[DFT-PBEsol] Rh(Pt) Σ11 (113)/[1-10] symmetric tilt grain boundary, fcc Rh host with Pt at the boundary, areal solute density 1/0.84 nm⁻² (remark: the same calculation in r2SCAN missed its lab check): segregation energy from a substitutional site in bulk Rh (negative if bound) (most stable site) = -0.11 eV
[DFT (r2SCAN)] Ti segregant at the N-terminated Rh(111)/WC-type TaN(0001) coincidence interface, most open Rh site, solute density 1/1.00 nm⁻², coincidence cell 16:13, twist 13.9°, ε(TaN) = 1.5%, 1.5% (remark: not checked against measurements; an idealized interface, with no sites tried inside the TaN): segregation energy from a substitutional site in bulk Rh (negative if bound) = -0.11 eV
[DFT (r2SCAN)] Ag at the Rh(111)/α-Al2O3(0001) coincidence interface with Al-terminated α-Al2O3, substitutional on Rh (3.2 Å from the interface plane, one solute per 0.75 nm²), 3:1 commensurate cells, misorientation 30°, Al2O3 strains -2.2% and -2.2% (remark: not checked against measurements; an idealized interface, with no sites tried inside the Al2O3; the cell's two interfaces act on each other across the thin layer; the host has moments that may be an artifact): segregation energy from a substitutional site in bulk Rh (negative if bound) = 0.00 eV
[DFT-PBEsol] Pd at the coincidence interface of Rh(111) with O-terminated α-quartz SiO2(0001), one solute atom per 0.81 nm², matched at 13:4 surface cells, rotated by 13.9°, SiO2 strained by -1.5% and -1.5% (remark: not checked against measurements; an idealized interface, with no sites tried inside the SiO2): segregation energy from a substitutional site in bulk Rh (negative if bound) (most stable site) = -0.51 eV